First-principles data

Task: estimate the DFT (r2SCAN) result for GeV4Se4S4 in F-43m, #216.
Answer: real part of the dielectric function at 633 nm 6.5 and Im(ε) at 633 nm 4.6

Q: What does DFT (r2SCAN) give for Ca2CuAu7 in P-4m2?
A: The real part of the dielectric function at 633 nm is -4.7 and the Im(ε) at 633 nm is 11.

Task: estimate the DFT (r2SCAN) result for Ta6Mn5Ru in Immm, #71.
Answer: real part of the dielectric function at 633 nm 22 and Im(ε) at 633 nm 34

Task: estimate the DFT (r2SCAN) result for Zr2AuZn6 in P-3m1, #164.
Answer: real part of the dielectric function at 633 nm -3.2 and Im(ε) at 633 nm 19

Task: estimate the DFT (r2SCAN) result for Mg7IrPt2 in P3m1, #156.
Answer: real part of the dielectric function at 633 nm -12 and Im(ε) at 633 nm 18

Q: What does r²SCAN+rVV10 give for AgSn2GeTe4 in P2/m, #10?
A: The real part of the dielectric function at 633 nm is -4.6 and the Im(ε) at 633 nm is 29.

Task: estimate the DFT (r2SCAN) result for Sc2RuGaC in P4/mmm.
Answer: real part of the dielectric function at 633 nm -0.59 and Im(ε) at 633 nm 20

Task: estimate the DFT (r2SCAN) result for Pd6Ag5Zn in Cmmm, #65.
Answer: real part of the dielectric function at 633 nm -4.5 and Im(ε) at 633 nm 18

Task: estimate the DFT (r2SCAN) result for Sr2Ag3Ge in Pmm2, #25.
Answer: real part of the dielectric function at 633 nm 0.98 and Im(ε) at 633 nm 15

Task: estimate the DFT (r2SCAN) result for Ba6AuZn5 in Cmmm, #65.
Answer: real part of the dielectric function at 633 nm -1.8 and Im(ε) at 633 nm 11

Task: estimate the DFT (r2SCAN) result for Hf2TiNi3 in Pmmn.
Answer: real part of the dielectric function at 633 nm 1.8 and Im(ε) at 633 nm 20

Task: estimate the DFT (r2SCAN) result for Sc2MgAg in Fm-3m, #225.
Answer: real part of the dielectric function at 633 nm 2.8 and Im(ε) at 633 nm 12